## MoN (space group P63/mmc, No. 194), +0.5% strain applied along the [0001] axis
DFT-r2SCAN results
mean transverse strain: -0.132 %

## Cu2CdSnTe4 (space group I-42m)
DFT-r2SCAN results
lowest optical phonon at the zone centre (negative if imaginary): 44.22 cm⁻¹

## Co3PtN (space group Pm-3m)
DFT-HSE06 results
density of states within about 0.2 eV of the Fermi level: 0.211 states/eV per atom
spin polarisation near the Fermi level: -51.34 %
elastic constant C11: 103.7 GPa
elastic constant C12: 137.1 GPa
elastic constant C44: 66.11 GPa
largest spin moment on one atom: 2.029 μB

## HgBi2F8 (space group C2/m, No. 12)
DFT-r2SCAN results
formation energy: -2.29 eV per atom

## KAlO2 (space group P-3m1, No. 164)
rMGGAC results
calculated band gap: 5.49 eV

## Pt7Ni2 (space group P-31m), +1.6% biaxial strain in the (11-20) plane
DFT-r2SCAN results
density of states within about 0.2 eV of the Fermi level: 0.879 states/eV per atom
spin polarisation near the Fermi level: -26.45 %
largest spin moment on one atom: 1.242 μB
energy relative to the unstrained cell: 8.344 meV/atom
mean in-plane stress, positive in tension: 5.541 GPa

## AuC4N3 (space group Ima2)
GAM results
calculated smallest direct gap: 3.373 eV

## VW (space group Fd-3m, No. 227), under biaxial strain of +1.5% in the (111) plane
DFT-PBEsol results
volume: 14.5 Å³ per atom

## Na2MoBr6 (space group R-3, No. 148)
r2SCAN+rVV10 results
remark: without LO-TO splitting
highest zone-center phonon frequency: 226 cm⁻¹

## NiSiO3 (space group R-3, No. 148), -1.5% strain applied along the [0001] axis
rigid-ion Morse (force field) results
lowest optical phonon at the zone centre (negative if imaginary): 174.3 cm⁻¹

## TiIrCu (space group Cmcm, No. 63), in the TiCoCu lattice
DFT-r2SCAN results
density of states within about 0.2 eV of the Fermi level: 0.449 states/eV per atom

## ordered Hf0.5Zr0.5SeTe (space group P2/m, No. 10)
BEEF-vdW results
volume: 30.1 Å³ per atom